Calculated properties

Calculations on Li₉Cr₂F₁₅ in P1̄, No. 2 with r2SCAN+U yield an energy of formation of -3.15 eV/atom.